We ran r2SCAN molecular dynamics on the recoil ejection of AlF from the surface of (110)-oriented aluminum with 6.7 × 10¹⁴ fluorine atoms/cm² added to its bare surface (kick along the outward normal to the group AlF as a whole with ligands that it shared with its neighbours, which has 7 Al-Al and 1 F-Al bonds to the surface and whose Al lies 3.85 Å below the highest atom, 0.90 nm² cell at 0 K, one trajectory after a recoil of 4.446 eV) and found that its net spin moment inside the atomic spheres of the AlF at 226.79 fs is 0.00 Bohr magnetons, its net spin moment inside the atomic spheres of the AlF at 295.44 fs is 0.00 Bohr magnetons, its net spin moment inside the atomic spheres of the AlF at 383.71 fs is 0.00 Bohr magnetons, its net spin moment inside the atomic spheres of the AlF at 485.05 fs is 0.00 Bohr magnetons and its net spin moment inside the atomic spheres of the AlF at 576.58 fs is 0.00 Bohr magnetons.